DFT results

formula	symmetry	case	functional	density of states within about 0.2 eV of the Fermi energy [states/eV per atom]
Y4BiSb3	Cmmm	external pressure of 2 GPa	DFT (r2SCAN)	0.113